First-principles data

formula & space group & case & method & result \\
\hline
(110)-oriented NaTaN$_{2}$ surface & I-42d & 3.8 Å film & DFT-r2SCAN & conduction band minimum below the vacuum level 2.8 eV \\
(101)-oriented Ti$_{5}$WRu$_{4}$ surface & P4/mmm & 9.0 Å film & r2SCAN+SOC & calculated electronic band gap 0.0 eV \\